Formula & Space group & Method & Remark & Formation energy [eV per atom] & experiment \\
\hline
Ga6P5As & Pmm2 & LAK & doubtful: it includes the strain energy of another functional's geometry & -0.55 & - \\
Sn2GeSi2 & R-3m & TPSS & doubtful: it includes the strain energy of another functional's geometry & 0.16 & - \\
TaVCN & P6_3mc & PBEsol & - & -0.91 & - \\
Ti4AuSiN2 & P-6m2 & r2SCAN+SOC & - & -1.28 & - \\
Mo3Rh5 & Amm2 & r2SCAN+SOC & - & -0.22 & - \\
Cr8Al3B & P422 & MACE-MPA-0 (machine-learned potential) & - & 0.20 & - \\
ZrRuCoP2 & I-4m2 & r2SCAN+rVV10 & - & -0.90 & - \\
In5As4Sb & I-4m2 & optB86b-vdW & doubtful: it includes the strain energy of another functional's geometry & -0.14 & - \\
PbSn4Se5 & R-3m & PET-OMat-S (machine-learned potential) & - & -0.47 & - \\
Ba2PtSe & R-3m & r2SCAN & - & -1.56 & - \\
Rb2ZrBr6 & Fm-3m & r2SCAN & - & -2.00 & - \\
SrAgIn2Sn & I4mm & SevenNet-0 (machine-learned potential) & - & -0.37 & - \\
GaAlSeS & P3m1 & rev-vdW-DF2 & - & -0.78 & - \\
ZrN & P-62m & LDA & - & -1.83 & ZrN (Fm-3m): formation enthalpy -365.3 kJ/mol (298.15 K) \\
BaCaPtAl & R3m & mBEEF & - & -0.69 & - \\
TaCuSi2 & P4/nmm & HSE06 & - & -0.40 & - \\
In3GaP4 & Pm & PBEsol & - & -0.24 & - \\
V3Ta2NbC6 & P-3m1 & rSCAN & - & -0.63 & - \\
Ba2InBiO6 & Fm-3m & MACE-MPA-0+D3(BJ) (machine-learned potential) & - & -2.14 & - \\
Mg3RhCd2 & P4/mmm & HSE06 & doubtful: it includes the strain energy of another functional's geometry & -0.33 & - \\
In3AlO6 & R-3 & r2SCAN & - & -2.19 & - \\
Pb8S3SeTe4 & R-3m & HSE06 & doubtful: it includes the strain energy of another functional's geometry & -0.50 & - \\
Al5P4As & I-4m2 & LDA & doubtful: it includes the strain energy of another functional's geometry & -0.58 & - \\
delafossite CuGaO2 & R-3m & SevenNet-0 (machine-learned potential) & - & -1.36 & - \\